| Compound | Space group | System | Method | Average binding energy of interstitial Li [eV per atom] | Average Li insertion potential vs. Li metal [V] | Volumetric swelling on lithium uptake [%] | Number of Li atoms inserted per formula unit | Energy above the convex hull of competing phases when fully loaded with lithium [meV per atom] |
|---|---|---|---|---|---|---|---|---|
| CaCrF₇ | Imma, #74 | element: Li | r2SCAN+U | 6.08 | 6.08 | 0.8 | 1 | 45 |
| MnV2O7 | P21/c | element: Li | r2SCAN+U | 3.51 | 3.51 | 11.3 | 2 | 46 |